Computed values

r2SCAN gives AlNiMgLa (#38) a single-crystal elastic constant C11 of 101 GPa, a single-crystal elastic constant C12 of 53.4 GPa, a single-crystal elastic constant C13 of 43.0 GPa, a single-crystal elastic constant C22 of 122 GPa, a single-crystal elastic constant C23 of 47.5 GPa and a single-crystal elastic constant C33 of 88.3 GPa.
r²SCAN+rVV10 gives Sn₂Rb₆S₇ (#19) a single-crystal elastic constant C11 of 33.1 GPa, a single-crystal elastic constant C12 of 13.4 GPa, a single-crystal elastic constant C13 of 9.3 GPa, a single-crystal elastic constant C22 of 32.6 GPa, a single-crystal elastic constant C23 of 13.8 GPa and a single-crystal elastic constant C33 of 38.0 GPa.
r2SCAN predicts that V₅Ge₃ (#193) has a single-crystal elastic constant C11 of 278 GPa, a single-crystal elastic constant C12 of 97.4 GPa, a single-crystal elastic constant C13 of 25.2 GPa, a single-crystal elastic constant C33 of 273 GPa and a single-crystal elastic constant C44 of 71.1 GPa.
r2SCAN predicts that SnZnCaAs₂ (#36) has a single-crystal elastic constant C44 of 21.6 GPa, a single-crystal elastic constant C55 of 22.7 GPa and a single-crystal elastic constant C66 of 36.0 GPa.